According to PET-OMat-S (machine-learned potential), Y₃GeN (space group Pm3̄m) has a shear modulus (Hill average) of 54.84 GPa, a Young's modulus (Hill average) of 137.0 GPa, an elastic constant C11 of 191.2 GPa, an elastic constant C12 of 40.71 GPa, an elastic constant C44 of 44.29 GPa and a Poisson's ratio (Hill average) of 0.249.
According to DFT (PBEsol), RuTi₄Al₅ (space group P4/mmm) has a lowest optical phonon at the zone centre (negative if imaginary) of 81.65 cm⁻¹.
At the DFT (PBEsol) level, Hg₃HfSe₂Br₆ (space group P2₁/c) (+1.12% shear strain between [100] and [010]) shows a hole mass (harmonic mean over directions) of 1.178 m_e, an energy relative to the unstrained cell of 0.063 meV/atom and a shear stress of 0.138 GPa.
According to EAM (force field), FeCoNi2 (space group I4/mmm) (-2.4% biaxial strain in the (001) plane) has a volume of 11.0 Å³ per atom.
At the r2SCAN meta-GGA level, HfW₄Si₃C₈ (space group P3m1) shows a volume of 12.3 Å³ per atom.
At the MACE-MPA-0 (machine-learned potential) level, CoCu₃Sn₄ (space group P3̄m1) shows a lowest optical phonon at the zone centre (negative if imaginary) of 59.24 cm⁻¹.
According to vdW-DF3-opt2, C₁₈H₁₀Te₂ (space group P2₁/c) has a formation energy of 0.12 eV per atom.
At the HSE06 hybrid DFT level, Mg₆Te₅Se (space group C2/m) (remark: doubtful) shows a mean electron effective mass of 0.23 electron masses.
According to MGGAC, VTi₂Si₃C₆ (space group P3m1) has a density of states within about 0.4 eV of the Fermi level of 0.263 states/eV per atom.
According to DFT (PBEsol), ordered Hf₀.₅Zr₀.₅IrCoIn (space group P4̄m2) has a transverse speed of sound in a polycrystal of 2.343 km/s and an elastic Debye temperature of 310.8 K.
At the r2SCAN meta-GGA level, CoNiAl₁₂ (space group P1̄) (+1.2% uniaxial strain along [001]) shows a volume of 15.1 Å³ per atom.
At the r2SCAN meta-GGA level, FePt₂Rh (space group I4̄m2) (remark: doubtful) shows a formation energy of -0.21 eV per atom.
At the DFT (PBEsol) level, Ti₂Sn (space group P6₃/mmc) (-1.5% uniaxial strain along [11-20]) shows a density of states within about 0.2 eV of the Fermi level of 0.611 states/eV per atom, an energy relative to the unstrained cell of 2.065 meV/atom and a uniaxial stress, positive in tension of -2.478 GPa.
According to SevenNet-0 (machine-learned potential), YLu₂TaO₇ (space group Cmcm) (+0.75% biaxial strain in the (001) plane) has an energy relative to the unstrained cell of 1.279 meV/atom and a mean in-plane stress, positive in tension of 2.080 GPa.
According to DFT (PBEsol), HfFePd₆ (space group P4/mmm) (-1.6% biaxial strain in the (001) plane) has a lattice constant a of 3.833 Å, a lattice constant c of 7.920 Å, a density of 12.45 g/cm³, a mean distance to the nearest neighbour of 2.711 Å, a shortest distance from Hf to its first shell of neighbours of 2.711 Å and a longest distance from Hf to its first shell of neighbours of 2.790 Å.
At the DFT-LDA level, Sn4Si2TeSe (space group P-6m2) shows a formation energy of 0.06 eV per atom.
According to r2SCAN+D3(BJ)-ATM+SOC, Cd₄Sb₂Se (space group I4/mmm) has a density of states within about 0.2 eV of the Fermi level of 0.374 states/eV per atom.
At the r2SCAN meta-GGA level, ZnCd3S4 (space group P-43m) shows a calculated smallest direct gap of 1.728 eV.
At the r2SCAN meta-GGA level, SrYKSe₃ (space group Cmcm) (remark: doubtful: the cell may not be fully relaxed) shows a volume of 54.5 Å³ per atom.
At the DFT-LDA level, W3MoS8 (space group Imm2) (at 4 GPa) (remark: doubtful) shows a mean electron effective mass of 0.45 electron masses.
According to r2SCAN meta-GGA, MgZn₂ (space group C2/c) (+1.5% biaxial strain in the (001) plane) (remark: doubtful: two programs disagree under PBEsol) has a lattice constant a of 8.602 Å, a lattice constant c of 5.745 Å and a mean distance to the nearest neighbour of 2.724 Å.
According to HSE06 hybrid DFT, In7NAs6 (space group R3m) has a calculated band gap of 0.00 eV.
At the r2SCAN meta-GGA level, Sc2Se3 (space group R-3) shows a volume of 24.8 Å³ per atom.
According to r2SCAN+rVV10, MnPdPtO6 (space group P-31c) has a net magnetic moment of 0.33 μB per atom.